Formula	Symmetry	Theory	K_0 [GPa]
rhombohedral Al2AgCu4	R3m	EAM (force field)	105
LaCuCoP2	I-4m2	PET-OMat-S (machine-learned potential)	88
trigonal Pb2Cd3SnTe6	P3m1	PET-OMAD-S (machine-learned potential)	46
tetragonal CuAg4Zn4	I4/mmm	r2SCAN	109
ZrSc5Ru8In2	P2/m	PBEsol	170
tetragonal Sr2MgAl7	P-4m2	PBEsol	54
monoclinic AgAuSnO2	C2/c	PBEsol	65
Pu4BiSb3	Pm-3m	PET-OMat-S (machine-learned potential)	49